hexagonal Sc4P3Te [#194], selenium on the phosphorus site (site 1 of 2), 1-in-18 replacement
functional: optB86b-vdW
average DOS within approximately ±0.4 eV of the Fermi level: 0.316 states/eV per atom

monoclinic AgYSSe [#4], chlorine on the selenium site, 1-in-8 replacement
functional: PBEsol
ΔE_sub: 0.36 eV

tetragonal GaAu4La2Si3 [#115]
functional: HSE06
average DOS within approximately ±0.4 eV of the Fermi level: 0.303 states/eV per atom

orthorhombic PdMo2Hf3 [#65], (010) face, 13.7-Å-thick slab
functional: PBEsol
vacuum work function: 4.53 eV